DFT results

According to r2SCAN molecular dynamics, one impact of a neutral 35 eV Ar atom on amorphous SiO2 with 1.4 free OH per nm² (incident along the normal, aimed at a point 0.1 Å from the highest Si atom, on a line that passes 1.28 Å from O at the top and 1.96 Å from H 0.1 Å above the top, slab at 0 K) (remark: not checked against measurements; one trajectory, not a mean; a learned potential made the glass) has a final kinetic energy of the scattered Ar atom of 3.74 eV, a retained energy fraction of reflected Ar of 10.7 %, an exit angle of the scattered Ar from the surface normal of 38 deg and an angle between the incident and final velocities of the scattered Ar of 142 deg.

According to r²SCAN, a Zn atom (bonded to 4 O; 3.93 Å from the defect) at an O vacancy holding two H (charge 0; as two H on metals; the missing O was bonded to 2 In and 1 Ga; nearest metals Ga at 1.9 Å, In at 2.3 Å, In at 2.3 Å, In at 3.5 Å and Zn at 4.0 Å) in low-density non-crystalline InGaZnO4 (mass density 4.75 g/cm³) (remark: such values missed their lab check; a learned potential made the glass) has a ⁶⁷Zn quadrupolar coupling constant C_Q of 27.9 MHz and an EFG asymmetry parameter η of 0.49.

According to HSE06, N on O's site next to Si on Hf's site in monoclinic HfO2 (space group P21/c) (charge +2, spin 1/2, on the O site with 3 Hf at a mean 2.08 Å, about C1 symmetry, nucleus: N with 1 O at 1.36 Å, 1 Si at 1.82 Å and 1 Hf at 2.22 Å, part of the defect and with the most spin) has a smallest-magnitude principal value of the ¹⁴N hyperfine tensor of -0.90 MHz, an intermediate-magnitude principal value of the ¹⁴N hyperfine tensor of -3.07 MHz, a largest-magnitude principal value of the ¹⁴N hyperfine tensor of 121 MHz and a core spin-polarisation contribution to the ¹⁴N Fermi contact term of -41.1 MHz.